At the optB88-vdW//r2SCAN+rVV10 level, the reaction Hf(NMe2)4 → Hf(NMe2)3* + NMe2* (Hf(NMe2)4 = tetrakis(dimethylamido)hafnium) at a full inhibitor layer of CF3C2H4SH (bound by CF3C2H4SH → C3H4SF3* + ½ H2; 6.1 per nm²) on bare W(110) (1.48 nm² cell) (remark: not checked against measurements; a surface atom is drawn up, over an unknown barrier; from a constrained structure, not a true saddle) shows a transition-state energy (relative to the separated reactants) of 8.89 eV, an activation barrier (from the adsorbed state) of 9.72 eV and a shift of the transition-state energy by the inhibitor (inhibited less uninhibited surface, each at its best site) of 11.85 eV.
At the rev-vdW-DF2//r2SCAN+rVV10 level, the reaction [C7H7N]H* + Ru(EtCp)2 → [C7H7N]Ru(EtCp)* + EtCpH (Ru(EtCp)2 = bis(ethylcyclopentadienyl)ruthenium) at a full inhibitor layer of p-toluidine (bound by toluidine → C7H8N* + ½ H2; 1.9 per nm²) on clean Ru(0001) (1.57 nm² cell) (remark: not checked against measurements) shows a transition-state energy (relative to the separated reactants) of 2.16 eV, an activation barrier (from the adsorbed state) of 2.91 eV, a reaction energy (from the separated reactants to the adsorbed products) of 2.07 eV and a reaction energy (from the separated reactants to the separated products) of 1.70 eV.
At the rev-vdW-DF2//r2SCAN+rVV10 level, the reaction RuO4 → RuO4* (between the inhibitors) at a full inhibitor layer of octylphosphonic acid (bound by OctPO3H2 → PC8H18O3* + ½ H2; 5.4 per nm²), less one molecule per cell, on bare Cu(111) (1.48 nm² cell) (remark: not checked against measurements; the inhibitors move aside, over an unknown barrier; the reference layer relaxed to a lower form; the top may be a constrained point on the way into the layer) shows a transition-state energy (relative to the separated reactants) of 0.05 eV and an activation barrier (from the adsorbed state) of 0.50 eV.
According to rev-vdW-DF2//r2SCAN+rVV10, the reaction Ru(tmm)(CO)3 → Ru(tmm)(CO)2* + CO (Ru(tmm)(CO)3 = tricarbonyl(trimethylenemethane)ruthenium) at a full inhibitor layer of butanethiol (bound by BuSH + OH* → C4H9S* + H2O; 5.8 per nm²), less one molecule per cell, on hydroxylated h-La2O3(0001) with 10.0 OH nm⁻² (1.20 nm² cell) (remark: not checked against measurements; from a constrained structure, not a true saddle; the slab has a lower form; the surface has many forms, and lower ones may exist) has a transition-state energy (relative to the separated reactants) of 3.47 eV, an activation barrier (from the adsorbed state) of 4.06 eV and a shift of the transition-state energy by the inhibitor (inhibited less uninhibited surface, each at its best site) of 2.46 eV.
At the r2SCAN+rVV10 level, the reaction [C4H9S]* + Hf(NMe2)4 → NMe2* + [C4H9S]Hf(NMe2)3 (Hf(NMe2)4 = tetrakis(dimethylamido)hafnium) at a full inhibitor layer of butanethiol (bound by BuSH → C4H9S* + ½ H2; 5.0 per nm²), less one molecule per cell, on Mo(110) surface covered by half a monolayer of oxygen on triply coordinated sites in a (2×1) pattern (1.82 nm² cell) (remark: not checked against measurements; a higher saddle may lie on the way; an inhibitor lifts off the surface, over an unknown barrier; from a constrained structure, not a true saddle; the reference layer relaxed to a lower form) shows a transition-state energy (relative to the separated reactants) of 2.40 eV and an activation barrier (from the adsorbed state) of 3.12 eV.
According to HSE06-D3(BJ)//r2SCAN+rVV10, the reaction [C8H17S]* + Hf(NMe2)4 → NMe2* + [C8H17S]Hf(NMe2)3 (Hf(NMe2)4 = tetrakis(dimethylamido)hafnium) at a full inhibitor layer of 1-octanethiol (bound by OctSH + OH* → C8H17S* + H2O; 4.2 per nm²) on a-HfO2 with a surface OH coverage of 6.7 per nm² (1.19 nm² cell) (remark: not checked against measurements; a higher saddle may lie on the way; from a constrained structure, not a true saddle; one patch of a glass that a learned potential made) has a transition-state energy (relative to the separated reactants) of 2.04 eV and an activation barrier (from the adsorbed state) of 2.68 eV.
According to rev-vdW-DF2//r2SCAN+rVV10, the reaction ZrCp(NMe2)3 → Zr(C5H5)(NMe2)2* + NMe2* (ZrCp(NMe2)3 = (cyclopentadienyl)tris(dimethylamido)zirconium) at a full inhibitor layer of aniline (bound by aniline → C6H6N* + ½ H2; 4.5 per nm²) on bare TiN(100) (1.78 nm² cell) (remark: not checked against measurements; from a constrained structure, not a true saddle; the inhibitors move aside, over an unknown barrier) has a transition-state energy (relative to the separated reactants) of 4.55 eV and a shift of the transition-state energy by the inhibitor (inhibited less uninhibited surface, each at its best site) of 5.69 eV.
According to optB88-vdW//r2SCAN+rVV10, the reaction Mo(PhEt)2 → Mo(PhEt)* + PhEt (Mo(PhEt)2 = bis(ethylbenzene)molybdenum) on a-Al2O3 surface covered with fluorine at 7.2 atoms/nm² (2.22 nm² cell) (remark: r2SCAN+rVV10 missed its lab check on barriers; a higher saddle may lie on the way; a lower path may exist; a structure isn't fully relaxed; one patch of a glass that a learned potential made; the saddle covers only part of the step; the slab has a lower form) has a transition-state energy (relative to the separated reactants) of 0.62 eV.
At the r2SCAN+rVV10 level, the reaction Si(OH)(OtBu)3 → C12H27O4Si* + H* (by O-H scission; Si(OH)(OtBu)3 = tris(tert-butoxy)(hydroxy)silane) at a full inhibitor layer of (dimethylamino)trimethylsilane (bound by SiMe3(NMe2) + H* → SiC3H9* + C2H7N; 2.8 per nm²), less one molecule per cell, on amorphous SiO2 with 4.1 OH per nm² (1.45 nm² cell) (remark: not checked against measurements; one patch of a glass that a learned potential made; the slab has a lower form) shows a transition-state energy (relative to the separated reactants) of 0.76 eV, an activation barrier (from the adsorbed state) of 1.69 eV, a shift of the transition-state energy by the inhibitor (inhibited less uninhibited surface, each at its best site) of 1.02 eV and a reaction energy (from the separated reactants to the adsorbed products) of -1.00 eV.
According to r2SCAN+rVV10, the reaction O-H* + MoOCl4 → O-MoOCl3* + HCl on a-InGaZnO4 with a surface OH coverage of 6.9 per nm² (1.16 nm² cell) (remark: this method missed its lab check on barriers; a higher saddle may lie on the way; an unconfirmed saddle; one patch of a glass that a learned potential made; the slab has a lower form) has a transition-state energy (relative to the separated reactants) of -0.88 eV.
According to r2SCAN+rVV10, the reaction MoO2Cl2 → MoO2Cl* + Cl* at a full inhibitor layer of butanethiol (bound by BuSH + OH* → C4H9S* + H2O; 5.7 per nm²), less one molecule per cell, on wurtzite CoO(0001) with 5.7 bridging OH per nm² (a model of cobalt's native oxide) (1.40 nm² cell) (remark: not checked against measurements; from a constrained structure, not a true saddle; the top may be a constrained point on the way into the layer) has a transition-state energy (relative to the separated reactants) of -0.17 eV and a shift of the transition-state energy by the inhibitor (inhibited less uninhibited surface, each at its best site) of 2.31 eV.
At the optB88-vdW//r2SCAN+rVV10 level, the reaction [C4H9S]* + MoCl5 → Cl* + [C4H9S]MoCl4 at a full inhibitor layer of butanethiol (bound by BuSH + NH2* → C4H9S* + NH3; 3.4 per nm²), less one molecule per cell, on NH2/H-terminated Si(100)-(2×1) (one of each per dimer, all NH2 on the same side of the dimer row) (1.18 nm² cell) (remark: not checked against measurements; an unconfirmed saddle) shows a transition-state energy (relative to the separated reactants) of -0.41 eV and an activation barrier (from the adsorbed state) of 0.98 eV.